DFT results

With r2SCAN+rVV10, we obtain for a top Zr atom (originally bonded to 6 F) carrying 2 dmae (the surface has 2 F fewer; dmae = 2-dimethylaminoethoxide) on β-ZrF$_4$(100) surface (1.54 nm² surface cell) (remark: a state may be metastable) a QTAIM charge of the Zr atom of 2.74 e, an overall QTAIM (Bader) charge of the ligands of -0.99 e, an outward displacement of the Zr atom of 0.13 Å, a shortest bond length between the Zr atom and the surface of 2.09 Å and a number of surface bonds retained by the Zr atom of 4. Calculations on a top Zr atom (originally bonded to already come out onto the surface, 6.4 Å from its site, and has 6 F) carrying 3 Cl (the surface has 3 F fewer) on fluorine-terminated m-ZrO$_2$($\bar{1}$11) with a F surface density of 18.0 nm⁻² (for a reconstructed variant of the surface, lateral cell area 1.33 nm²) with r2SCAN+rVV10 (remark: the surface has many rebuilt forms, and lower ones may exist; the surface is metastable, as it has a lower form) yield a QTAIM charge of the Zr atom of 2.55 e, an overall QTAIM (Bader) charge of the ligands of -1.76 e, an outward displacement of the Zr atom of 0.01 Å, a shortest bond length between the Zr atom and the surface of 2.20 Å and a number of surface bonds retained by the Zr atom of 3. Calculations on a top Zr atom (originally bonded to 6 F) carrying 1 CH3 (the surface has 1 F fewer) on β-ZrF4(100) (1.54 nm² cell) with r2SCAN+rVV10 yield a QTAIM charge of the Zr atom of 2.72 e, an overall QTAIM (Bader) charge of the ligands of -0.44 e, an outward displacement of the Zr atom of -0.01 Å, a shortest bond length between the Zr atom and the surface of 2.03 Å and a number of surface bonds retained by the Zr atom of 5.